DFT results

Crystal  Symmetry  System  Method  Remark  Result
tetragonal Hf2Pt2Co2ZnGa  #115  [110] axis strained uniaxially by +2.25%  optB88-vdW  -  magnetic moment per atom 0.2 μB/atom
rhombohedral FeCu2Al4  #160  R3m ordering, 50% unlike pairs  r2SCAN  -  calculated band gap Eg 0.0 eV
monoclinic TlAgCdS2  #13  -  evGW@r2SCAN  -  calculated direct gap Eg,dir 2.720 eV
cubic Fr2KGaCl6  #225  -  PET-MAD-S 1.6 (machine-learned potential)  -  cell volume per atom 31 Å³/atom
orthorhombic InGa3AsP3  #38  -  PBEsol  -  cell volume per atom 22 Å³/atom
MnIrP  P-62m  -  HSE06  -  electronic DOS in a window of about ±0.2 eV centered on the Fermi energy 0.321 states/eV per atom; spin polarization near EF -7.66 %; largest atomic spin magnetic moment 4.234 μ_B
tetragonal Cs2GeCl5Br  #107  [001] axis strained uniaxially by -1.5%  PBEsol  -  me* 0.54 mₑ
Cd5CrNi2O8  P4/mmm  -  r2SCAN  -  magnetic moment per atom 0.4 μB/atom
orthorhombic Zr3Bi2Sn  #63  -  r2SCAN  -  density ρ 8.967 g/cm3; average nearest-neighbor distance ⟨dNN⟩ 2.934 angstrom; cell length a 3.847 angstrom; lattice parameter b 10.83 angstrom; unit-cell edge length c 14.41 angstrom; mean bond length between the Sn site and its 7 nearest neighbours 2.991 angstrom
CoPd2NiSi4  Pm  -  LAK  -  electronic DOS in a window of about ±0.2 eV centered on the Fermi energy 0.249 states/eV per atom
tetragonal YbNi2As2  #139  +2% biaxial strain in (100), no Poisson relaxation  SevenNet-0 (machine-learned potential)  -  total energy per atom referenced to zero strain 9.268 meV per atom; direction-averaged in-plane stress σip (positive for tension) 4.348 GPa
orthorhombic InB3N4  #38  -  mTASK  -  directionally averaged hole effective mass (harmonic mean) 0.668 mₑ
monoclinic ScGa2AlN4  #6  under 4 GPa  r2SCAN  -  distance from Ga to its farthest first-shell neighbor 1.992 angstrom; relative change in volume ΔV/V0 -2.089 %
W2MoCo3  Pmm2  -  r2SCAN  -  cell volume per atom 13 Å³/atom
monoclinic Sn6S2SeTe3  #12  -  r2SCAN  -  cell volume per atom 29 Å³/atom
α-KrF2  -  -  r2SCAN  doubtful: it includes the strain energy of another functional's geometry  relative total energy (P42/mnm phase taken as zero) -10.20 meV per atom